First-principles data

compound  symmetry  case  method  remark  result
corundum (alumina)  -  Mg_Al-N_O complex, charge 0, spin 1, about C1 symmetry, nucleus: Mg with 5 O at 1.90 to 2.13 Å and 1 N at 2.30 Å, part of the defect, 2.3 Å from the atom with the most spin  DFT-HSE06  the isotropic part lacks core polarization  ²⁵Mg principal hyperfine coupling constant of smallest magnitude -0.31 MHz; intermediate-magnitude principal value of the ²⁵Mg hyperfine tensor 1.47 MHz; largest-magnitude principal value of the ²⁵Mg hyperfine tensor 1.49 MHz
low quartz (silica)  -  C_O-Na_i complex, charge 0, spin 1/2, about C1 symmetry, nucleus: O with 2 Si at 1.61 to 1.62 Å, 2.8 Å from the atom with the most spin  DFT-HSE06  -  smallest-magnitude principal value of the ¹⁷O hyperfine tensor -6.14 MHz; principal component of A(¹⁷O) with the second-largest magnitude -6.20 MHz; ¹⁷O A-tensor eigenvalue of largest magnitude -17.4 MHz; core-polarisation term of the isotropic ¹⁷O HFCC 2.75 MHz
4H-silicon carbide  -  Ga_Si-O_i complex, energetically preferred configuration in each charge state  DFT-HSE06  not checked against measurements  minimum principal component of the elastic dipole tensor for q = 0 (positive = expansive) 14.0 eV; intermediate principal elastic dipole component, charge 0 (sign convention: positive = expansive) 15.9 eV; largest principal value of the elastic dipole tensor in charge state 0 (positive for lattice expansion) 32.8 eV
Si(110), with one H on each top Si atom  -  etch step OH(g) → OH (on the site's own Si and its neighbour Si), with the surface's Si-Si parted (the first reaction of OH• near the Si-Si back bond of (*Si)(*SiH)2Si(OH)), 1.25 nm² cell  r²SCAN+rVV10  -  d_Si-O (new bond, product) 1.86 Å
amorphous ternary oxide containing indium and gallium in a mole ratio of 1 to 2  -  Ga atom (bonded to 4 O; 3.14 Å from the defect) at an O vacancy with one H 4.3 Å away (charge +1; as H on metal; the missing O was bonded to 1 In and 2 Ga; the metals nearest to the vacant site are Ga at 1.9 Å, In at 2.0 Å, Ga at 2.3 Å, In at 2.9 Å and Ga at 3.5 Å)  DFT-r2SCAN  not checked against measurements; a learned potential made the glass; without the cell's charged background, about 0.2 eV higher per unit of positive charge; with the core hole its sign may differ  initial-state Ga 1s binding energy relative to the average for gallium in the defect-free film -0.13 eV; Ga 1s BE shift (initial state only, same atom, defective minus pristine) -0.38 eV
a Si dangling bond (backed by two Si and one O) with added H near the interface of Hf0.5Zr0.5O2/SiO2 on Si(001)  -  0.6 Å into the Si from interface 1, the upper (001) face of Si against SiO2  DFT-r2SCAN  one site in one model; a lower structure may be missing; the same calculation in HSE06 missed its lab check  binding energy E_b (> 0 if bound) with respect to the H interstitial 6.5 Å deep in Si, for E_F at the Si VBM 2.11 eV; hydrogen binding energy relative to its interstitial position 6.5 Å into the silicon (Fermi energy at the centre of the Si band gap, positive if favourable) 2.61 eV; hydrogen binding energy relative to its interstitial position 6.5 Å into the silicon (Fermi energy at the conduction-band minimum of Si, positive if favourable) 2.56 eV
amorphous In-Ga-Zn oxide (In:Ga:Zn = 1:3:2)  -  O atom (bonded to 1 Ga and 3 Zn; 2.90 Å from the defect) at an O vacancy holding one H (charge +1; as H on metal; the missing O was bonded to 2 Ga and 2 Zn; nearest metals Zn at 1.7 Å, Ga at 1.9 Å, Ga at 2.3 Å, Zn at 2.4 Å and Ga at 3.4 Å)  LAK on r²SCAN geometries  such values missed their lab check; a learned potential made the glass  NQCC C_Q for ¹⁷O 2.80 MHz
CHCHCCHCHCHCC adsorbed on Rh(100)  -  -  rev-vdW-DF2  -  adsorbate net charge from Bader charge analysis -0.88 e; ΔΦ (after minus before adsorption) at one adsorbate per 1.16 nm² -0.73 eV; upper end of the adsorbate's harmonic vibrational spectrum 3044 cm^-1
a shorted capacitor of wurtzite ZnO (0001) between MoSi2(110) electrodes  -  8 cation planes thick, tetragonal MoSi2 strained to fit the film, abrupt single-domain model, at the interface that the polarization points toward  r²SCAN+rVV10  not checked against measurements; the electrode is strained by up to 5.6%  distance along the interface normal from the film's last cations to the 1st electrode layer 2.53 Å; interface-plane rumpling on the electrode side 0.43 Å; net Bader charge on the half of the electrode adjacent to the interface -0.68 e/nm²; mean QTAIM charge of the outermost O atoms in the film -1.25 e; maximum O–cation rumpling at the film's termination (positive for O outward) -0.65 Å
aqueous-phase hydrolysis of the In-N linkage by H3O⁺ in the In(OH)2(H2O)-NH2 cluster representing InN  -  3 additional explicit water molecules, 1 M etchant, hydrolysis  ωB97M-V/SMD//B3LYP-D4  this method missed its lab check; the metal has fewer neighbors than in many solids, so may react far more easily than its film; the metal may hold too few waters; ωB97M-V's barriers on metals are below measured ones  Gibbs free energy of activation ΔG‡ at 25 °C for the greatest climb from the reactants or any previously reached minimum 55.3 kJ mol⁻¹; log10 of the pseudo-first-order Eyring rate constant per bond in s⁻¹ at 25 °C and 1 mol/L etchant 3.1
Ru substituting for Sc at the coincidence interface of Al3Sc(111) with two sheets of graphene  -  one solute per 0.87 nm² of interface, 3:16 surface-cell match, rotation angle 30°, graphene under 1.8% and 1.8% in-plane strain  r²SCAN+rVV10  not checked against measurements; an idealized interface, with no sites tried inside the graphene  lowest segregation energy, referenced to a substitutional site in bulk Al3Sc (negative values favour segregation) -1.18 eV
the transition state of the gas-phase silylation YCl3 + Si2Cl6 → Y(SiCl3)Cl2 + SiCl4  -  singlet path  ωB97X-D3(BJ)  -  unsigned imaginary frequency ν_i 101 cm^-1; Y···Cl separation in the shorter of the additional bonds joining the reactants 2.64 Å; MBO(Y–Cl) for the shorter additional inter-reactant bond 0.49; Y–Cl bond length for the longer additional bond between the two reactants 2.74 Å; Mayer bond order of the longer additional Y-Cl bond between the two reactants 0.34; Hirshfeld charge of the first reactant fragment -0.12 e
amorphous ternary oxide containing gallium and zinc in a mole ratio of 1 to 5  -  Zn atom (bonded to 4 O; 3.74 Å from the defect) at an O vacancy (charge +2; the missing O was bonded to 1 Ga and 3 Zn; nearest metals Zn at 1.8 Å, Zn at 2.1 Å, Zn at 2.3 Å, Ga at 2.5 Å and Zn at 3.2 Å)  HSE06 on r²SCAN geometries  such values missed their lab check; a learned potential made the glass  ⁶⁷Zn NQCC (C_Q) 16.2 MHz
dissociation of adsorbed Si2H6 into 2 adsorbed SiH3 on Ru(0001) at a Cl precoverage of 5.9 nm⁻²  -  A = 1.02 nm²  harmonic transition-state theory on RPBE//rev-vdW-DF2  an adsorbate has partly split; it may split as it lands; the barrier may be too low, as DFT didn't follow the whole path  log10 k_fwd (s⁻¹) at 200 °C 7.1; log10 k_fwd (s⁻¹) at 300 °C 8.1; log10 k_fwd (s⁻¹) at 400 °C 8.7
β-PbF2 (111) surface  -  ligand transfer F* + Si(CH3)4 → CH3* + SiF(CH3)3, which hands CH3 to a top Pb atom (originally bonded to 7 F), cell area 1.35 nm²  r²SCAN+rVV10  -  C-Pb separation at the saddle point (bond formed in the reaction) 2.59 Å; Si-F separation at the saddle point (bond formed in the reaction) 1.71 Å; silicon-carbon distance in the transition-state geometry, for the bond that breaks 2.40 Å; fluorine-lead distance in the transition-state geometry, for the bond that breaks 2.58 Å; ω_imag at the TS, lower bound on its absolute value 199 cm^-1
wurtzite Al0.67Sc0.33N with Ca on 4.17% of the cation sites and Hf on 4.17% of the cation sites  -  stress-free, one quasi-random Al28Sc16Hf2Ca2N48 cell, uniform polarization reversal through the layered hexagonal structure  HSE06 on r²SCAN+rVV10 geometries  -  calculated bandgap energy (at the transition state) 2.7 eV
wurtzite GaN  P63mc  O on N's site next to interstitial H, net spin 1 μB at charge +1 and 0 μB at charge 0, in a metastable form at charge +1  HISS + one-dimensional multiphonon theory with HSE06 coupling  one charge is never the lowest (negative U); the pair isn't bound at some charges; such values missed their lab check badly, and real capture can be far faster  hole capture cross-section σ_p at room temperature via direct multiphonon emission, defect charge q = 0 before capture 2.3e-15 cm²
bare Ni(111) substrate  -  ordered monolayer of the phosphonic acid C7H9O3P (R-PO(OH)2 → RPO3H* + ½ H2, R = benzyl), grafting density 4.81 molecules/nm², 2 per simulation cell  rev-vdW-DF2  this kind of calculation missed its lab check  monolayer thickness (top atom of the uncoated surface to top atom of the molecules, excluding H) 8.3 Å
Cu at the Σ5 symmetric tilt GB in bcc W with boundary plane (210) and tilt axis [001]  -  substitutional at W site, 1.11 solute atoms/nm²  DFT-r2SCAN  -  d_min(Cu-W) 2.47 Å; Q_Bader of solute Cu -0.62 e; grain boundary expansion relative to the clean boundary, measured along the boundary normal -0.04 Å
hexagonal tantalum nitride  P-6m2, no. 187  P_i migration, minimum-energy state with P replacing and expelling an N atom, at the highest saddle for diffusion within the (001) plane, 3 N and 3 Ta around P  DFT-r2SCAN  -  lower vibrational energy ħω of P perpendicular to the migration path (host atoms fixed) 63 meV; ħω of P (stiffer of two modes perpendicular to the path, fixed host) 70 meV
wurtzite-phase Al0.67Sc0.33N(0001) layer between two molybdenum (110) contacts held at the same potential  -  8 cation planes thick, ordered alloy with zigzag chains of the rarer cation, bcc Mo strained to fit the film, single domain, with In in place of all the outermost cations at its top interface, polarized toward the top interface, planes counted from the interface that the polarization points away from  r²SCAN+rVV10  not checked against measurements; an interface reacted  mean net Bader charge on the cations of cation layer 1 2.18 e; mean net Bader charge on the cations of cation layer 2 2.23 e; mean net Bader charge on the cations of cation layer 3 2.23 e; mean net Bader charge on the cations of cation layer 4 2.22 e; mean net Bader charge on the cations of cation layer 5 2.22 e; mean net Bader charge on the cations of cation layer 6 2.22 e
V_O–H complex near the Si(001)/SiO2 interface  -  distance from interface 1 into the amorphous SiO2: 5.3 Å  DFT-r2SCAN  one site in one model; not checked against measurements  hydrogen binding energy relative to the interstitial 2.3 Å inside amorphous SiO2, with the Fermi level at the silicon valence band maximum (positive if bound) 0.65 eV; binding energy of H referenced to interstitial H (2.3 Å into the amorphous SiO2), Fermi energy at mid-gap of Si, positive = bound 0.51 eV
antiferroelectric lead zirconate  -  Pt_i defect  DFT-r2SCAN  -  Bader charge on Pt for defect charge state q = +4 0.86 e; Bader charge on Pt for defect charge state q = +3 0.81 e; Bader charge on Pt for defect charge state q = +2 0.68 e; Bader charge on Pt for defect charge state q = 0 -0.17 e; Bader charge on Pt for defect charge state q = -2 -0.97 e; Bader charge on Pt for defect charge state q = -4 -1.16 e
a-GeSe2  -  from 5 simulation cells, each containing 102 atoms  r²SCAN+rVV10  a learned potential made the glass  density 4.17 g/cm³
TiN(001)/m-ZrO2(010)/TiN(001) stack with 5.5 extra O atoms per nm²  -  Ti atom (bonded to 4 O at 1.75 to 2.09 Å and 2 N at 2.13 to 2.27 Å; bonded to the added O; 1.2 Å outside the electrode's outer plane) at interstitial O (2.5 Å into the monoclinic ZrO2(010) from the electrode's outer plane) in a stack  r²SCAN ΔSCF  atoms' shifts narrowly missed their lab check; one small model of the interface; includes a wider rearrangement of the stack; atoms move off their sites  Ti 2p3/2 XPS peak position in binding energy (E_F = 0, calibrated to one measured peak) 456.39 eV; Ti 2p XPS chemical shift from the mean line of the electrode interior in the defect-free stack 1.35 eV
HF-mediated scission of the Si–O bond of Si(CF3)(OH)2-OSiH3, a cluster model of a low-κ film or a silane monolayer, in water  -  3 additional explicit water molecules, 1 M etchant, associative mechanism  PBE0-D3(BJ)/SMD//B3LYP-D4  this method missed its lab check  Gibbs free energy of activation ΔG‡ at 25 °C for the greatest climb from the reactants or any previously reached minimum 32.5 kJ mol⁻¹; log10 of the pseudo-first-order Eyring rate constant per bond in s⁻¹ at 25 °C and 1 mol/L etchant 7.1
amorphous SiOCN containing 11 atomic percent hydrogen (modeled as Si40O40N18C10H14)  -  reaction Si-C + HCl → Si-Cl + H-C of one molecule with one Si-C bond, one typical bond, r(Si–C) = 2.02 Å, CN(attacked Si) = 2 O + 2 C, CN(leaving C) = 4 Si, θ at C = 100°, 110°, 122° relative to the bond  r²SCAN+rVV10  this method missed its lab check on reaction energies; the glass is a bond-switching model; other bonds change too  G(products) − G(reactants) at 25 °C with each gas at 1 bar -0.37 eV; G(products) − G(reactants) at 400 °C with each gas at 1 bar 0.24 eV; G(products) − G(reactants) at 900 °C with each gas at 1 bar 1.01 eV
wurtzite Al0.75Sc0.25N:C,O (4.17% C and 4.17% O on an anion-site basis)  -  no applied stress, one quasirandom Al36Sc12C2N44O2 supercell, single-domain homogeneous reversal by way of the h-BN-type structure  DFT-r2SCAN  the same calculation in r2SCAN+rVV10 missed its lab check; real films switch at far lower fields  forward-switching intrinsic E_c, from the steepest gradient of the energy–polarization path 16.3 MV/cm; ideal coercive field from the steepest point of the switching energy profile, backward 16.6 MV/cm
crystalline germanium (Fd-3m) doped to 1.4×10²¹ cm⁻³ with substitutional sulfur (3.12 atomic percent)  -  periodic dopants in the neutral charge state, undoped r2SCAN lattice vectors, spin-orbit effects omitted, bottom of the conduction band taken at L  LAK on r²SCAN geometries  not checked against measurements; its carriers are neither clearly free nor bound; the conduction band edge is ill-defined  change in energy on doping of the lowest level arising from the conduction band edge splitting -0.836 eV; fraction of conduction-band-edge spectral weight in the lowest of the split levels 20 %; shift of the second-lowest split CBM level upon doping -0.082 eV; spectral weight of the second-lowest sublevel of the split CBM 71 %
amorphous InGaZnO4 with a low mass density of 5.24 g cm⁻³  -  Ga atom (bonded to 4 O; to 5 O without the defect; 1.95 Å from the defect) at an O vacancy (charge +2; the missing O was bonded to 1 In and 2 Ga; nearest metals Ga at 2.0 Å, In at 2.6 Å, Zn at 2.8 Å, Ga at 2.8 Å and Ga at 3.2 Å)  HSE06 on r²SCAN geometries  such values missed their lab check; a learned potential made the glass; includes a lasting rearrangement of the glass  C_Q(⁷¹Ga) 9.3 MHz
(0001) surface of AlN with 3/4 of the first-layer aluminum atoms bonded to OH and 1/4 to H2O  -  etch step *Al + *OH + HCl(g) + H2O(g) → *Al-Cl + H2O(g) + H2O(g) (HCl turning OH into H2O, with H2O as the proton's relay), in-plane cell area of 1.00 nm²  HSE06-D3(BJ)//r²SCAN+rVV10  not checked against measurements; a better way to the gas may need less; a higher saddle may lie on the way; a lower path may exist; other bonds change too; the polar slab has an unscreened field; the saddle covers only a later part of the step; the surface is metastable, as it has a lower form  overall activation energy (maximum energy rise from any state to any later state, desorption included) 3.27 eV
HfZrO4  Pc  Ga on Hf's site next to Ta on Hf's site, polar orthorhombic phase, Hf and Zr in alternate (001) planes, charge -1, spin 1/2, about C1 symmetry, nucleus: Zr with 7 O at 2.08 to 2.29 Å, 3.39 Å from the atom with the most spin  PBEsol on HSE06 geometries  hardly checked against measurements for such a metal; the isotropic part is numerically unsure by about 3 MHz; the isotropic part lacks core polarization  isotropic ⁹¹Zr HFCC -3.06 MHz